| crystal | case | functional | remark | Bader charge of the reacting Ti atom at the transition state [e] | Bader charge of the reacting O atom at the transition state [e] | Bader charge of the reacting Si atom at the transition state [e] | Bader charge of the reacting Cl atom at the transition state [e] |
|---|---|---|---|---|---|---|---|
| bare anatase TiO₂(101) | reaction SiCl4 → SiCl3* + Cl* (dissociative adsorption), 1.16 nm² surface cell | r2SCAN+rVV10 | charges from the smooth valence density | 2.29 | -1.13 | 2.89 | -0.71 |